Crystal; Space group; System; observed; Theory; Remark; Result
Sn2PbSi; P21/m; (010) surface, 6.7 Å film; -; DFT-PBEsol; -; surface energy γ 0.6 J m⁻²
rocksalt RbH; -; (110) slab, 8.4 Å film; -; revPBE+D3(BJ); -; surface energy γ 0.4 J m⁻²
TaMo₂SnS₈; P6̄m2; -; -; DFT-PBE; doubtful: it includes the strain energy of another functional's geometry; formation energy per atom -0.7 eV per atom
wurtzite CuCl; -; (101̄0) slab, 6.6 Å film; -; MACE-MPA-0+D3(BJ) (machine-learned potential); -; surface energy γ 0.2 J m⁻²
ordered W₀.₈Mo₀.₂; C2/m; (100) slab, 19.3 Å film; -; r2SCAN+rVV10; doubtful: it includes the strain energy of another functional's geometry; surface energy γ 4.1 J m⁻²
Hf₂TiVN₄; P2/m; vanadium-site Sn (Sn_{V}), 1 in 4; -; DFT-r2SCAN; -; "near-Fermi-level density of states (DOS, window half-width ≈ 0.4 eV) 0.312 states/eV per atom; spin polarization near E_F -7.71 %; total magnetic moment per cell 0.873 μB; maximum site-projected spin moment 1.792 μB"
RuCo₅; C2/m; (100) slab, 18.3 Å film; -; DFT-r2SCAN; doubtful: it includes the strain energy of another functional's geometry; surface energy γ 2.4 J m⁻²
ZnGeO3; C2/c; -; -; SevenNet-l3i5 (machine-learned potential); -; formation energy per atom -1.6 eV per atom
Ga2Al3AsSb4; Imm2; (100) surface, 4.3 Å film; -; DFT (LDA); -; calculated min. direct gap 0.829 eV
NaS; P31m; -; -; DFT-PBE; -; "unit-cell parameter a 7.671 Å; unit cell dimension c 5.383 Å"
LaSi2TaO8; I-4m2; -; -; DFT-r2SCAN; -; cell volume per atom 12 Å³ per atom
α-MgCl2; R-3m; -; band gap 9.2 eV; HSE06@PBE; -; calculated min. direct gap 6.962 eV
InCl; Cmcm; -; -; DFT-HSE06; -; "calculated max. energy gap near E_F 1.657 eV; calculated occupied-unoccupied gap 1.657 eV"
Hf2ZrSnTi4O16; C2; -; -; DFT-PBE; -; "hole effective mass m_h* harmonically averaged over directions 2.315 m_0; frequency of the highest optical mode at Γ in the computed cell 753.0 cm⁻¹"
gamma-GaSe; R3m; 2D sheet, 3 layers; -; PBE+D3(BJ); -; "avg. NN distance r_NN 2.468 Å; out-of-plane distance between the outermost atoms 20.72 Å; mean interlayer spacing ⟨d⟩ 7.945 Å"
RuNbO4; Cmmm; F substituting for O (next to 2 Nb and 1 Ru), 1 in 16; -; SevenNet-l3i5 (machine-learned potential); -; energy of substitution -0.3 eV
ordered Cd₀.₂Zn₀.₈S; I4̄m2; -; -; PET-OMAD-S (machine-learned potential); -; K_0 72 GPa
fcc Ir; Fm3̄m; (001) slab, 7.7 Å film; -; DFT-PBEsol; -; near-Fermi-level density of states (DOS, window half-width ≈ 0.2 eV) 1.456 states/eV per atom
TiSnS₄; C2/m; 2D sheet, 2 layers; -; PBE+D3(BJ); -; "avg. NN distance r_NN 2.464 Å; out-of-plane distance between the outermost atoms 8.626 Å; mean interlayer spacing ⟨d⟩ 5.689 Å"
Sc₅AlN₆; C2/m; (100) slab, 6.6 Å film; -; DFT-PBEsol; -; calculated VBM–CBM gap 0.4 eV
Mg2CuAg3; R-3m; -; -; EAM (force field); -; "G_Hill 27.93 GPa; E_Hill 75.05 GPa; frequency of the highest optical mode at Γ in the computed cell 243.5 cm⁻¹; Poisson's ratio (Voigt–Reuss–Hill average) 0.344; polycrystalline P-wave velocity 4.243 km s⁻¹; v_t (polycrystal) 2.072 km s⁻¹"
SnGe₂SeTe₂; P3m1; -; -; DFT-PBEsol; -; hole effective mass m_h* harmonically averaged over directions 0.234 m_0
ScAlNb₂O₈; C222; -; -; DFT-r2SCAN; doubtful; m_e* 0.53 m_0
ScAlO₃; R3̄; -; -; SevenNet-l3i5 (machine-learned potential); -; formation energy per atom -3.2 eV per atom
B2 NiMn; -; -; -; WC; -; magnetization M 2.2 μ_B/atom
CsGaS₂-mC16; C2/c; (001) slab, 8.3 Å film; -; DFT-HSE06; -; EA 2.3 eV
L12 Fe3Ni; Pm-3m; (111) surface, 4.1 Å film; -; revPBE; -; calculated VBM–CBM gap 0.0 eV
zincblende GaSb; F4̄3m; (110) slab, 4.3 Å film; -; PET-OMat-S (machine-learned potential); -; surface energy γ 0.4 J m⁻²
Sc₃In₂Ga₃; P6̄m2; -; -; DFT (LDA); -; "unit-cell parameter a 6.309 Å; unit cell dimension c 4.580 Å"
TaNbAl6; C2/m; Zn substituting for Al (next to 8 Al, 2 Nb and 2 Ta), 1 in 18; -; PET-OMAD-S (machine-learned potential); -; energy of substitution 0.2 eV
rock-salt ScN; Fm-3m; (001) surface, 4.5 Å film; -; DFT-PBE; -; EA 2.9 eV
BaFe₂S₄; I4/m; -; -; DFT (LDA); -; cell volume per atom 19 Å³ per atom